First-principles data

compound & symmetry & method & result \\
\hline
orthorhombic Ta$_3$SiB$_4$(0 0 1) surface & #47 & r2SCAN & r2SCAN molecular adsorption energy of H$_2$O -0.16 eV \\
orthorhombic La-Fe-Ir compound La$_2$FeIr$_2$ & #64 & r2SCAN & net magnetization 0.00 Bohr magnetons per atom \\
trigonal Cs-Hg compound Cs$_2$Hg & #164 & r²SCAN+rVV10 & net magnetization 0.00 Bohr magnetons per atom \\
cubic Sr-Pd compound Sr$_8$Pd & #225 & PBEsol, quasi-harmonic to first order & mean linear thermal expansivity at 300 K calculated with the PBEsol functional 18.8 ppm/K; GGA-PBEsol mean Grüneisen coefficient at 300 K 0.91; (∂P/∂T)_V at 300 K from PBEsol 0.80 MPa/K \\